[BEEF-vdW on rescaled rev-vdW-DF2 geometries] W_Si in Ti₅Si₃(0001) (top surface layer, Si/Ti-terminated) (remark: the same calculation in rev-vdW-DF2 missed its lab check on pure metals): E_f(W_Si) with respect to solid W and Si = 3.09 eV
[r²SCAN+rVV10 on rescaled rev-vdW-DF2 geometries] substitutional Nb at a site 2.1 Å below the Cu(111) surface (remark: the same calculation in rev-vdW-DF2 missed its lab check on pure metals): E_f(Nb_Cu) with respect to solid Nb and Cu = 1.40 eV, segregation energy E_seg with respect to the same type of site at a depth of 4.1 Å (negative if this site is favoured) = 0.02 eV